Computed values

C20H18O (space group P-1, #2) / r²SCAN+rVV10 / closest C–H contact distance 1.08 angstrom / closest C–O contact distance 1.22 angstrom / NN C–C separation 1.35 angstrom
Cl8 Mn1 Pm2 (space group C2/m, #12) / r²SCAN+U+rVV10 / closest Mn–Cl contact distance 2.55 angstrom / closest Pm–Cl contact distance 2.70 angstrom
Al1 O13 Pb4 Sb3 (space group R3m, #160) / DFT (r2SCAN) / closest Al–O contact distance 1.94 angstrom / closest Sb–O contact distance 1.95 angstrom / closest Pb–O contact distance 2.27 angstrom
B1 Co4 Ge1 (space group Pnma, #62) / DFT (r2SCAN) / closest Co–B contact distance 2.02 angstrom / closest Co–Ge contact distance 2.32 angstrom
La2MgHf (space group P4/mmm) / DFT (r2SCAN) / closest La–Hf contact distance 3.43 angstrom / NN Mg–Mg separation 3.44 angstrom
In1 Ni8 (space group I4/mmm, #139) / DFT (r2SCAN) / NN Ni–Ni separation 2.40 angstrom / closest Ni–In contact distance 2.59 angstrom
Ag1 Mg2 Zn1 (space group P4/mmm, #123) / DFT (r2SCAN) / closest Mg–Ag contact distance 2.84 angstrom / closest Mg–Zn contact distance 2.84 angstrom
Zr4InGe7 (space group I-4m2) / DFT (r2SCAN) / NN Ge–Ge separation 2.64 angstrom / closest In–Ge contact distance 2.71 angstrom / closest Zr–Ge contact distance 2.77 angstrom
As2 N1 P1 Sr6 (space group P21/c, #14) / r²SCAN+rVV10 / closest Sr–N contact distance 2.62 angstrom / closest Sr–P contact distance 2.93 angstrom / closest Sr–As contact distance 3.12 angstrom
Al1 Ru1 Y1 (space group Pbcm, #57) / DFT (r2SCAN) / closest Ru–Al contact distance 2.49 angstrom / closest Y–Ru contact distance 2.83 angstrom
Ca1 O19 Ti8 Zn2 (space group P1, #1) / DFT (r2SCAN) / closest Ti–O contact distance 1.83 angstrom / closest Zn–O contact distance 1.96 angstrom / closest Ca–O contact distance 2.30 angstrom
Ba2YZn6 (space group P6/mmm) / DFT (r2SCAN) / NN Zn–Zn separation 2.56 angstrom / closest Y–Zn contact distance 3.23 angstrom / closest Ba–Zn contact distance 3.40 angstrom